Calculated properties

Task: estimate the DFT (PBEsol) result for ordered Si3.5Ge0.5C3 (R3m, rhombohedral).
Answer: density of states within about 0.4 eV of the Fermi energy 0.132 states/eV per atom

Q: What does DFT (r2SCAN) give for AlCdTe4Tl (I-4, tetragonal) (cell parameters taken from CdAlInTe4)?
A: The conduction-band effective mass is 0.36 m₀.

Task: estimate the DFT (PBE) result for distrontium nitride (R-3m, rhombohedral) (under uniaxial strain of -0.5% in the [0001] direction).
Answer: cell volume per atom 30.4 Å3/atom

Q: What does DFT (PBEsol) give for Bi2FeMnO6 (R3, rhombohedral)?
A: The density of states within about 0.2 eV of the Fermi energy is 0.409 states/eV per atom, the spin polarization near the Fermi level is -96.83 % and the maximum spin magnetic moment on a single atom is 3.475 μB.

Task: estimate the LAK result for TaAs (I41md) (remark: doubtful: it includes the strain energy of another functional's geometry).
Answer: formation enthalpy -0.49 eV atom⁻¹

Task: estimate the PET-OMat-S+D3(BJ) (machine-learned potential) result for Ta2O5 (Pmm2) (+1.2% biaxial strain in the (001) plane) (remark: doubtful).
Answer: strain energy E_s 4.110 meV atom⁻¹ and average in-plane normal stress (+ tensile, − compressive) 4.396 GPa

Task: estimate the MS2 result for C2GeSn2 (R3m, rhombohedral) (remark: doubtful: it includes the strain energy of another functional's geometry).
Answer: formation enthalpy 0.56 eV atom⁻¹

Task: estimate the DFT (PBE) result for CoKO4 (I41/a, tetragonal) (cell parameters taken from KRuO4).
Answer: average distance from each atom to its closest neighbor 1.843 Å and avg. NN distance at the Co site (4 neighbors) 1.638 Å

Task: estimate the DFT (PBEsol) result for antifluorite dilithium oxide.
Answer: theoretical lowest direct bandgap 5.330 eV

Task: estimate the optB86b-vdW result for ScPb2PS6 (Fm-3m) (at 2 GPa).
Answer: cell volume per atom 20.4 Å3/atom

Q: What does rigid-ion Morse (force field) give for Sr2ZrSnO6 (C2/m)?
A: The modulus of rigidity (Hill average) is 76.29 GPa and the polycrystalline Young's modulus (Hill) is 196.8 GPa.

Q: What does DFT (r2SCAN) give for F7Fe2KRb2 (I4/mmm, tetragonal)?
A: The maximum spin magnetic moment on a single atom is 3.670 μB.

Q: What does HSE06@PBE give for MgPbO2 (P4mm)?
A: The theoretical energy band gap is 2.67 eV.

Task: estimate the LAK result for Hf2MgO5 (Cmcm, orthorhombic) (cell parameters taken from MgTi2O5).
Answer: theoretical lowest direct bandgap 5.931 eV

Task: estimate the r2SCAN+D3(BJ)-ATM result for NbPt3SSe7 (Pm) (remark: doubtful: it relaxed to a cell whose proportions differ from the given one's by over 8%).
Answer: formation enthalpy -0.54 eV atom⁻¹

Q: What does DFT (PBE) give for Cu3BrI2 (Cm) (Imm2 order)?
A: The cell length a is 7.294 Å, the lattice parameter b is 12.67 Å, the length of lattice vector c is 4.232 Å, the ρ is 5.468 g/cm³ and the average distance from each atom to its closest neighbor is 2.551 Å.